DFT results

Formula; Case; Functional; Remark; Result
O0.6667Sn0.3333 glass; Mo substituting for Sn; HSE06; "this method failed its lab check; a learned potential made the glass; only 2 of 6 sites gave a value"; "standard deviation of the thermodynamic transition level ε(0/-1) with respect to the VBM, over sites 0.20 eV; standard deviation of the thermodynamic transition level ε(+1/-1) with respect to the VBM, over sites 0.12 eV"
amorphous Si66Al12P12Y10 oxide; -; r2SCAN+rVV10; a learned potential made the glass; "harmonic c_V at 500 K 0.889 J/g·K; harmonic c_V at 600 K 0.945 J/g·K"
Si0.41Te0.59 glass; -; r2SCAN; a learned potential made the glass; static dielectric constant 11.785
O0.6Ga0.4 glass; electrons trapped by the film itself, averaged over sites; r2SCAN; "the same calculation in HSE06 failed its lab check; a learned potential made the glass; only 1 of 6 sites gave a value"; "transition level ε(0/-1) measured from the VBM 4.05 eV; transition level ε(-1/-2) measured from the VBM 2.21 eV"
Si0.25Te0.15Se0.6 glass; -; r2SCAN+rVV10; a learned potential made the glass; "harmonic c_V at 500 K 0.327 J/g·K; harmonic c_V at 600 K 0.330 J/g·K"
Ge0.05Sb0.17Te0.2Se0.58 glass; -; r2SCAN+rVV10; a learned potential made the glass; volumetric mass density 4.98 g/cc
In0.56Zn0.28Al0.16O1.36 glass; -; r2SCAN with HSE06's shift; a learned potential made the glass; RI at 633 nm 2.046
amorphous Sn80Zr14Zn6 oxide; -; r2SCAN+rVV10; a learned potential made the glass; "minimum thermal conductivity κ_min at room temperature from the Cahill model 1.0 W/m·K; high-temperature minimum thermal conductivity (Cahill model) 1.1 W/m·K; longitudinal wave velocity 5.44 km/s; shear wave speed 2.82 km/s"
Ti0.49Ta0.31Al0.2O2.055 glass; -; r2SCAN+rVV10; a learned potential made the glass; "minimum thermal conductivity κ_min at room temperature from the Cahill model 1.0 W/m·K; high-temperature minimum thermal conductivity (Cahill model) 1.2 W/m·K; longitudinal wave velocity 5.20 km/s; shear wave speed 2.86 km/s"
amorphous Si2N2O; S on N's site; HSE06; "this method missed its lab check in oxides; a learned potential made the glass"; "standard deviation of the site distribution of vertical levels for the 0 to +1 transition, referenced to the valence band top 0.26 eV; standard deviation of the site distribution of vertical levels for the 0 to -1 transition, referenced to the valence band top 0.30 eV"
Ge0.33Sb0.2Se0.47 glass; -; r2SCAN+rVV10; a learned potential made the glass; "harmonic c_V at 100 K 0.213 J/g·K; harmonic c_V at 150 K 0.249 J/g·K; harmonic c_V at 200 K 0.266 J/g·K; harmonic c_V at 250 K 0.275 J/g·K; harmonic c_V at room temperature 0.280 J/g·K; harmonic c_V at 400 K 0.285 J/g·K"
Ge0.23Sb0.47Te0.3 glass; -; r2SCAN+rVV10; a learned potential made the glass; volumetric mass density 5.83 g/cc
O0.6667Hf0.3333 glass; Na substituting for Hf, averaged over sites; r2SCAN; "the same calculation in HSE06 failed its lab check; a learned potential made the glass"; "transition level ε(-1/-2) measured from the VBM 1.18 eV; transition level ε(-2/-3) measured from the VBM 0.65 eV; transition level ε(-1/-3) measured from the VBM 0.91 eV"
amorphous Al3O3N; interstitial O, mean over sites, Fermi level at the valence band's top, against O2 molecules; HSE06; "this method failed its lab check in oxides; a learned potential made the glass"; "defect formation energy (q = 0) -0.70 eV; defect formation energy (q = -2) 3.46 eV"
Ga0.7Ge0.3O1.65 glass; -; r2SCAN+rVV10; a learned potential made the glass; "harmonic c_V at 500 K 0.595 J/g·K; harmonic c_V at 600 K 0.619 J/g·K"
C0.56Si0.44 glass (mass density 2.537 g cm⁻³); -; r2SCAN+rVV10; "a learned potential made the glass; the glass is under strong stress; this method failed its lab check; its conductivities tend to be low"; "Allen–Feldman (AF) thermal conductivity at room temperature 1.21 W/m·K; thermal diffusivity (300 K) 0.614 mm²/s"